Compound  Symmetry  Case  Theory  Result
L12 YPd3  Pm-3m  -  DFT-r2SCAN  G-modulus 58 GPa; Young's modulus 154 GPa
ClHOTh  R-3m, no. 166  -  DD-RSH-CAM  computed E_g (DD-RSH-CAM) 6.40 eV
Nb2ScSi2  P4/mbm, no. 127  -  DFT-r2SCAN  G-modulus 122 GPa; Young's modulus 294 GPa
ordered Zr0.9375Ti0.0625O2  P1, no. 1  without spin polarization  DFT-r2SCAN  V/N 11.7 Å^3/atom